Simulation summary

- beta-silicon nitride (P6$_{3}$/m, #176), tin at the silicon position, charge -2, Sn relaxed off the site, like an interstitial beside a vacancy: r²SCAN + T-matrix (remark: not checked against measurements; the defect's scattering is probably a little low; a charged defect's resonance can depend on the cell's size; this method makes the pure crystal's conductivity far too high) lowest phonon scattering resonance frequency (sharp or broad) from phase-shift analysis 3.2 THz
- 3C-SiC (F-43m), Cu on C's site, neutral, 3 unpaired electrons: HSE06 (partly with r²SCAN force constants) + T-matrix (remark: not checked against measurements; leaves out scattering by the defect's spin or reorientation; from a small supercell, whose images affect the defect strongly) lowest phonon scattering resonance frequency (sharp or broad) from phase-shift analysis 4.0 THz
- ZnInGaO4 (R3m), Na on Zn's site, ordered model, charge -1: r²SCAN + T-matrix (remark: not checked against measurements; the defect's scattering is probably a little low; a charged defect's resonance can depend on the cell's size; the change in the bonds probably reaches beyond the atoms calculated; the real, disordered material conducts heat much less well) lowest phonon scattering resonance frequency (sharp or broad) from phase-shift analysis 4.9 THz